Simulation summary

Q: What does r²SCAN-D4//ωB97X-D3(BJ) give for the gas-phase dissociative ionization e⁻ + MgEt(OH) → MgEt + OH⁺ + 2 e⁻ (remark: not checked against measurements)?
A: The 0 K thermochemical limit for the reaction is 17.50 eV.

Q: What does r²SCAN ΔSCF on r²SCAN+rVV10 geometries give for a C atom (in C2H5S; bonded to 3 H and C) of reacted EtSH (split into C2H5S (on N and Si) and H (on Si)) on bare (0001) β-Si₃N₄ (adsorption density 0.67 nm⁻²) (remark: not checked against measurements; the surface is metastable, as it has a lower form; other products may be lower)?
A: The shift in carbon 1s binding energy from that of C bonded to 3 H and C in ethyl mercaptan vapor is -0.13 eV, the initial-state part of the C 1s shift (relative to C bonded to 3 H and C in gaseous EtSH) is 1.16 eV and the final-state (screening) part of the C 1s shift (relative to C bonded to 3 H and C in gaseous EtSH) is -1.29 eV.

Task: estimate the LDA on PBEsol geometries result for randomly distributed N interstitials in Ir in Fm3̄m (5.8 defects per 100 lattice sites).
Answer: density of states at the Fermi level 0.92 states/(eV atom)

Q: What does RPBE//r²SCAN+rVV10 give for the etch step (*Si)3Si• + NF3(g) → (*Si)3SiF + NF2(g) (the dangling bond taking F from NF3) on Si(111) with every top Si atom bearing a single F (1.15 nm² slab cell) (remark: not checked against measurements)?
A: The binding energy of the reactant on the surface before reaction (negative if bound) is 0.19 eV, the E_rxn, isolated reactants to isolated products is -2.90 eV, the reaction energy from the separated reactants to the adsorbed products, before desorption is -2.78 eV and the energy change on desorption of the gaseous product is -0.11 eV.